First-principles data

compound & symmetry & theory & effective mass of electrons [m_e] \\
\hline
NaMn2InS4 & I-42m & optB88-vdW & 1.70 \\
AgTaO$_3$ (silver tantalate) & R$\bar{3}$c, No. 167 & DFT (PBE) & 0.47 \\